We ran r2SCAN meta-GGA on Ti5Sn (Cmmm) and found that its bulk modulus is 114 GPa.